Q: What does PBEsol give for a (112̄0)-oriented Co₃Cu₅ surface (R3̄m) (3.7 Å film)?
A: The density of states within about 0.2 eV of the Fermi level is 0.837 states/eV per atom and the largest spin moment on one atom is 1.871 μB.

Task: estimate the PBEsol result for RhPd₃ (I4/mmm) (remark: doubtful: the average over energy may be far from the value at the Fermi level itself, and can even change the other way).
Answer: density of states within about 0.2 eV of the Fermi level 1.844 states/eV per atom

Task: estimate the HSE06 result for a (112̄0)-oriented Cr₂AlC surface (R3̄m) (7.0 Å film).
Answer: density of states within about 0.2 eV of the Fermi level 0.188 states/eV per atom, spin polarisation near the Fermi level -6.12 % and largest spin moment on one atom 2.933 μB

Q: What does PBEsol give for a (010)-oriented Y₂PdCuAl₄ surface (Amm2) (8.5 Å film)?
A: The density of states within about 0.2 eV of the Fermi level is 0.583 states/eV per atom.

Q: What does vdW-DF-cx give for SrCu₃ (R3̄m)?
A: The density of states within about 0.2 eV of the Fermi level is 0.396 states/eV per atom and the mean Fermi velocity is 6.658 10⁵ m/s.

Task: estimate the HSE06 result for Hf4C3 (R-3m).
Answer: density of states within about 0.2 eV of the Fermi level 0.335 states/eV per atom

Q: What does BEEF-vdW give for a film, in (110) orientation, of MgAgBi (about 12 Å thick)?
A: The density of states within about 0.2 eV of the Fermi level is 0.232 states/eV per atom.

Task: estimate the r²SCAN result for a (100)-oriented Hf₃CoGa₃ surface (C2/m) (9.3 Å film).
Answer: density of states within about 0.2 eV of the Fermi level 0.627 states/eV per atom

Task: estimate the GAM result for U₂Co₂Al (P4/mbm).
Answer: density of states within about 0.2 eV of the Fermi level 2.079 states/eV per atom

Task: estimate the r2SCAN+rVV10 result for a (112̄0)-oriented MoRu₄Co surface (P6̄m2) (4.0 Å film).
Answer: density of states within about 0.2 eV of the Fermi level 1.013 states/eV per atom, spin polarisation near the Fermi level 2.63 % and largest spin moment on one atom 2.118 μB

Task: estimate the r²SCAN result for MnPt₂Al (P4/mmm) (remark: not the ground state).
Answer: density of states within about 0.2 eV of the Fermi level 0.235 states/eV per atom, mean Fermi velocity 8.041 10⁵ m/s, spin polarisation near the Fermi level 16.37 %, shear modulus (Hill average) 81.33 GPa, Young's modulus (Hill average) 213.4 GPa and elastic constant C11 320.4 GPa

Q: What does HSEsol give for the (10-10) surface of Mo2CoNi2Si4 (P-3m1) (9.8 Å film)?
A: The density of states within about 0.2 eV of the Fermi level is 0.443 states/eV per atom.

Q: What does PBEsol give for a film, in (110) orientation, of Ta₈Zn (about 14 Å thick, with Ti for the outermost Ta)?
A: The density of states within about 0.2 eV of the Fermi level is 1.310 states/eV per atom, the spin polarisation near the Fermi level is -3.86 % and the largest spin moment on one atom is 0.609 μB.

Q: What does LDA give for a (010)-oriented Hf₃Pd₂NiGaAl₂ surface (Amm2) (18.2 Å film)?
A: The density of states within about 0.2 eV of the Fermi level is 0.540 states/eV per atom.

Task: estimate the PBEsol result for the (11-20) surface of Pt2SnBi (P-6m2) (6.4 Å film).
Answer: density of states within about 0.2 eV of the Fermi level 0.626 states/eV per atom

Q: What does HSEsol give for a (010)-oriented Hf₂CoAu surface (P2₁/m) (4.2 Å film)?
A: The density of states within about 0.2 eV of the Fermi level is 0.730 states/eV per atom.

Q: What does HSE06+D3(BJ) give for an atomically thin sheet of Hf₃Te₂ (I4/mmm) (2 layers)?
A: The density of states within about 0.2 eV of the Fermi level is 0.288 states/eV per atom.

Q: What does WC give for the (11-20) surface of ScAl2 (P6/mmm) (8.9 Å film)?
A: The density of states within about 0.2 eV of the Fermi level is 0.596 states/eV per atom.

Q: What does PBEsol give for a (110)-oriented Nb₄VMn₅ surface (P4/mmm) (4.2 Å film) (remark: doubtful)?
A: The density of states within about 0.2 eV of the Fermi level is 1.241 states/eV per atom, the spin polarisation near the Fermi level is -30.22 % and the largest spin moment on one atom is 1.558 μB.

Q: What does PBEsol+SOC give for a film, in (0001) orientation, of RhPd (about 9 Å thick ({0001} on the underlying hexagonal axes), with Li for the outermost Pd)?
A: The density of states within about 0.2 eV of the Fermi level is 1.044 states/eV per atom.

Task: estimate the r²SCAN result for PdNi₂Zn₃ (P4/mmm).
Answer: density of states within about 0.2 eV of the Fermi level 0.305 states/eV per atom

Task: estimate the PBEsol result for a (110)-oriented MgY₂Sc surface (P4mm) (7.4 Å film).
Answer: density of states within about 0.2 eV of the Fermi level 1.963 states/eV per atom

Q: What does r2SCAN+SOC give for the (110) surface of HfZrAg2 (P4mm) (12.1 Å film)?
A: The density of states within about 0.2 eV of the Fermi level is 0.645 states/eV per atom.

Q: What does r²SCAN give for a (112̄0)-oriented Hf₂S₃ surface (R3̄) (9.1 Å film)?
A: The density of states within about 0.2 eV of the Fermi level is 0.334 states/eV per atom.

Task: estimate the GAM result for the (001) surface of ScTi3 (Pmmn) (20.9 Å film).
Answer: density of states within about 0.2 eV of the Fermi level 1.349 states/eV per atom

Q: What does r²SCAN give for CuZnAs (P3̄m1)?
A: The density of states within about 0.2 eV of the Fermi level is 0.237 states/eV per atom.

Q: What does r²SCAN give for the (10-10) surface of MoCr2 (P63/mmc) (4.1 Å film)?
A: The density of states within about 0.2 eV of the Fermi level is 1.254 states/eV per atom.

Task: estimate the PBEsol result for a (111)-oriented Ag₃Te surface (Pm3̄m) (9.8 Å film).
Answer: density of states within about 0.2 eV of the Fermi level 0.254 states/eV per atom

Task: estimate the r²SCAN result for a (100)-oriented SrIrCoB₂ surface (I4̄m2) (5.6 Å film).
Answer: density of states within about 0.2 eV of the Fermi level 0.538 states/eV per atom

Task: estimate the HISS result for Ti₂Co₂Cu (P4/mbm).
Answer: density of states within about 0.2 eV of the Fermi level 0.440 states/eV per atom

Q: What does MVS give for L12 YbIn₃?
A: The density of states within about 0.2 eV of the Fermi level is 0.320 states/eV per atom and the mean Fermi velocity is 10.95 10⁵ m/s.

Q: What does PBEsol give for the (001) surface of Ni2GaP (P21/c) (7.8 Å film)?
A: The density of states within about 0.2 eV of the Fermi level is 0.529 states/eV per atom.